DFT results

Within r2SCAN, La2FePtN (P4/mmm) is found to have a reflectance (λ = 450 nm) of 42 %, a reflectance (λ = 550 nm) of 45 %, a reflectance (λ = 633 nm) of 45 % and a reflectance (λ = 650 nm) of 45 %.
Pd2AuBi (#225) was studied in r2SCAN, where its reflectance (λ = 450 nm) equals 52 %, its reflectance (λ = 550 nm) equals 55 %, its reflectance (λ = 633 nm) equals 54 % and its reflectance (λ = 650 nm) equals 53 %.
Within r2SCAN, MgHfZn3 (#63) is found to have a reflectance (λ = 450 nm) of 60 %, a reflectance (λ = 550 nm) of 56 %, a reflectance (λ = 633 nm) of 60 % and a reflectance (λ = 650 nm) of 60 %.
RhCu (#129) was studied in r2SCAN, where its reflectance (λ = 450 nm) equals 68 %, its reflectance (λ = 550 nm) equals 71 %, its reflectance (λ = 633 nm) equals 72 % and its reflectance (λ = 650 nm) equals 72 %.
HfRhAl (Pnma) was studied in r2SCAN, where its reflectance (λ = 450 nm) equals 50 %, its reflectance (λ = 550 nm) equals 52 %, its reflectance (λ = 633 nm) equals 54 % and its reflectance (λ = 650 nm) equals 54 %.
Ca6AuZn5 (#65) was studied in r2SCAN, where its reflectance (λ = 450 nm) equals 50 %, its reflectance (λ = 550 nm) equals 49 %, its reflectance (λ = 633 nm) equals 59 % and its reflectance (λ = 650 nm) equals 65 %.
SrYRh4 (#216) was studied in r2SCAN, where its reflectance (λ = 450 nm) equals 52 %, its reflectance (λ = 550 nm) equals 63 %, its reflectance (λ = 633 nm) equals 73 % and its reflectance (λ = 650 nm) equals 74 %.
TmRhSn (#189) was studied in r2SCAN, where its reflectance (λ = 450 nm) equals 46 %, its reflectance (λ = 550 nm) equals 46 %, its reflectance (λ = 633 nm) equals 43 % and its reflectance (λ = 650 nm) equals 43 %.
Within r2SCAN, NiS (#136) is found to have a reflectance (λ = 450 nm) of 58 %, a reflectance (λ = 550 nm) of 68 %, a reflectance (λ = 633 nm) of 70 % and a reflectance (λ = 650 nm) of 70 %.
Within r2SCAN, FeCoAl2 (P4/mmm) is found to have a reflectance (λ = 450 nm) of 42 %, a reflectance (λ = 550 nm) of 45 %, a reflectance (λ = 633 nm) of 52 % and a reflectance (λ = 650 nm) of 52 %.
Within r2SCAN, YMgNi2Ge2 (#164) is found to have a reflectance (λ = 450 nm) of 34 %, a reflectance (λ = 550 nm) of 42 %, a reflectance (λ = 633 nm) of 47 % and a reflectance (λ = 650 nm) of 48 %.
LaY2AlO (#123) was studied in r2SCAN, where its reflectance (λ = 450 nm) equals 57 %, its reflectance (λ = 550 nm) equals 58 %, its reflectance (λ = 633 nm) equals 63 % and its reflectance (λ = 650 nm) equals 64 %.
Within r2SCAN, CaSc3Pt8 (R3m) is found to have a reflectance (λ = 450 nm) of 64 %, a reflectance (λ = 550 nm) of 63 %, a reflectance (λ = 633 nm) of 62 % and a reflectance (λ = 650 nm) of 62 %.
Cr2B3 (#63) was studied in r2SCAN, where its reflectance (λ = 450 nm) equals 50 %, its reflectance (λ = 550 nm) equals 53 %, its reflectance (λ = 633 nm) equals 56 % and its reflectance (λ = 650 nm) equals 56 %.
ScNbZn17 (#160) was studied in r2SCAN, where its reflectance (λ = 450 nm) equals 57 %, its reflectance (λ = 550 nm) equals 55 %, its reflectance (λ = 633 nm) equals 56 % and its reflectance (λ = 650 nm) equals 56 %.
SrIrAs (#198) was studied in r2SCAN, where its reflectance (λ = 450 nm) equals 51 %, its reflectance (λ = 550 nm) equals 53 %, its reflectance (λ = 633 nm) equals 42 % and its reflectance (λ = 650 nm) equals 41 %.
TiV2W (#225) was studied in r2SCAN, where its reflectance (λ = 450 nm) equals 51 %, its reflectance (λ = 550 nm) equals 50 %, its reflectance (λ = 633 nm) equals 50 % and its reflectance (λ = 650 nm) equals 51 %.
BaAuAs2 (#63) was studied in r2SCAN+rVV10, where its reflectance (λ = 450 nm) equals 36 %, its reflectance (λ = 550 nm) equals 36 %, its reflectance (λ = 633 nm) equals 40 % and its reflectance (λ = 650 nm) equals 42 %.
Within r2SCAN, Nb5Rh6Pd (#71) is found to have a reflectance (λ = 450 nm) of 62 %, a reflectance (λ = 550 nm) of 63 %, a reflectance (λ = 633 nm) of 62 % and a reflectance (λ = 650 nm) of 63 %.
V3W3Ge2 (#155) was studied in r2SCAN, where its reflectance (λ = 450 nm) equals 58 %, its reflectance (λ = 550 nm) equals 59 %, its reflectance (λ = 633 nm) equals 60 % and its reflectance (λ = 650 nm) equals 60 %.
Within r2SCAN, Sr5Pt2Zn5 (#12) is found to have a reflectance (λ = 450 nm) of 44 %, a reflectance (λ = 550 nm) of 56 %, a reflectance (λ = 633 nm) of 62 % and a reflectance (λ = 650 nm) of 63 %.
Within r2SCAN, IrZnSn (#129) is found to have a reflectance (λ = 450 nm) of 45 %, a reflectance (λ = 550 nm) of 45 %, a reflectance (λ = 633 nm) of 43 % and a reflectance (λ = 650 nm) of 43 %.
Within r2SCAN, Sc3Zr2Sb3 (#193) is found to have a reflectance (λ = 450 nm) of 39 %, a reflectance (λ = 550 nm) of 42 %, a reflectance (λ = 633 nm) of 42 % and a reflectance (λ = 650 nm) of 41 %.
TiNi5Si (P4/mmm) was studied in r2SCAN, where its reflectance (λ = 450 nm) equals 64 %, its reflectance (λ = 550 nm) equals 66 %, its reflectance (λ = 633 nm) equals 65 % and its reflectance (λ = 650 nm) equals 66 %.